First-principles data

compound; symmetry; system; method; remark; result
TiNbSi4 (010) surface; Amm2; 7.0 Å thin film; LDA; -; DOS near E_F (about ±0.2 eV) 0.500 states/eV per atom
fcc nickel (111) surface; -; 4.0 Å thin film; r2SCAN; -; "DOS near E_F (about ±0.2 eV) 1.205 states/eV per atom; spin polarization near E_F -76.13 %; highest spin moment of any atom 0.823 μ_B"
NbMo; -; (100) surface slab, thickness ~8 Å, Re replacing the outermost Mo atoms; PBEsol; doubtful; DOS near E_F (about ±0.2 eV) 0.968 states/eV per atom
MoSeTe; P21/m; sheet, 3 layers; PBE+D3(BJ); -; DOS near E_F (about ±0.2 eV) 0.345 states/eV per atom
IrPt3; P4/mmm; (110) surface, 7.9 Å film; LDA; -; DOS near E_F (about ±0.2 eV) 1.629 states/eV per atom
PtZnSn2; P-3m1; -; PBE; -; "DOS near E_F (about ±0.2 eV) 0.408 states/eV per atom; mean Fermi speed 8.589 10⁵ m/s; modulus of rigidity (Hill average) 21.09 GPa; Hill-averaged Young's modulus 57.62 GPa; stiffness matrix element C11 92.27 GPa; stiffness matrix element C12 68.18 GPa"
Ta2VN3 (10-11) surface; P-62m; 9.6 Å thin film; PBEsol; -; DOS near E_F (about ±0.2 eV) 0.411 states/eV per atom
Ta (tantalum); -; (001) surface slab, thickness ~13 Å, In replacing the outermost Ta atoms; PBE; -; DOS near E_F (about ±0.2 eV) 0.739 states/eV per atom
Al (aluminum); -; (311) surface slab, thickness ~11 Å, Ti replacing the outermost Al atoms; RPBE; doubtful; DOS near E_F (about ±0.2 eV) 0.836 states/eV per atom
CaSi2 (calcium disilicide); -; (11-20) surface slab, with a thickness of about 12 Å; PBEsol+D3(BJ); -; DOS near E_F (about ±0.2 eV) 0.219 states/eV per atom
CoNiSi2 (100) surface; Pmn21; 4.7 Å thin film; PBE; -; DOS near E_F (about ±0.2 eV) 0.598 states/eV per atom
Ti3CN2; I4/mmm; (001) surface, 6.4 Å film; WC; -; DOS near E_F (about ±0.2 eV) 0.330 states/eV per atom